## fluorinated (1̄11) face of monoclinic-phase HfO₂ carrying 18.3 fluorine atoms per square nanometer, C atom (bonded to H, 2 C and Hf; one of 5 alike) of intact adsorbed HfCp(NMe2)3, areal coverage of 0.76 per square nanometer
r2SCAN ΔSCF on r2SCAN+rVV10 geometries results
remark: not checked against measurements; the surface is metastable, as it has a lower form; a bond of the surface opens
carbon 1s core-electron binding energy shift (ΔCEBE) relative to C bonded to H, 2 C and Hf in tris(dimethylamino)cyclopentadienyl hafnium vapor: 1.29 eV
initial-state part of the C 1s shift (relative to C bonded to H, 2 C and Hf in gaseous HfCp(NMe2)3): 2.13 eV
final-state (screening) contribution to the C 1s core-level binding-energy shift relative to C bonded to H, 2 C and Hf in gaseous HfCp(NMe2)3: -0.84 eV

## Ru(0001) with a quarter monolayer of atomic oxygen adsorbed at hcp hollows in a (2×2) arrangement, C atom (bonded to H, 2 C and Hf; one of 5 alike) of intact adsorbed HfCp(NMe2)3, areal coverage of 0.99 per square nanometer
RPBE ΔSCF on r2SCAN+rVV10 geometries results
remark: not checked against measurements
core-level C 1s binding-energy shift (relative to C bonded to H, 2 C and Hf in gaseous HfCp(NMe2)3, after adding the adsorbate-free surface's work function): -0.25 eV

## β-Si3N4(10-10) with 4.5 NH2 and 4.5 NH per nm², C atom (bonded to 2 H, C and Zn; one of 2 alike) of intact adsorbed ZnEt2, coverage 0.76 per nm²
HSE06 ΔSCF on r2SCAN+rVV10 geometries results
remark: not checked against measurements
core-level binding-energy shift of C 1s with respect to C bonded to 2 H, C and Zn in ZnEt2 vapor: -1.82 eV

## low-cristobalite SiO₂ (101) facet terminated by single silanols at 4.9/nm², C atom (in C6H16HfN2O; bonded to 2 H, N and C; one of 2 alike) of the adsorbed product of the step O-Hf(NEtMe)3* + O → O-HfO(NEtMe)2* + NEtMe (earlier: Hf(NEtMe)4 binds at O-H and loses NEtMe as HNEtMe), areal coverage of 0.61 per square nanometer
HSE06 ΔSCF on r2SCAN+rVV10 geometries results
remark: not checked against measurements; the product may have lower forms
C 1s binding energy shift relative to C bonded to 2 H, N and C in gas-phase Hf(NEtMe)4: 0.53 eV